We ran r²SCAN on an O atom (bonded to 2 In, 1 Ga and 1 Zn; 2.90 Å from the defect) at an O vacancy (charge 0; the missing O was bonded to 1 In, 1 Ga and 2 Zn; nearest metals Ga at 1.5 Å, In at 1.9 Å, Zn at 2.4 Å, Zn at 2.5 Å and Zn at 3.6 Å) in low-density amorphous InGaZnO<sub>4</sub> (5.24 g/cm³) (remark: not checked against measurements; a learned potential made the glass; with the core hole its sign may differ) and found that its initial-state O 1s binding-energy shift (relative to its element's mean in the defect-free film) is 0.61 eV and its initial-state O 1s binding-energy shift (relative to the same atom without the defect) is 0.00 eV.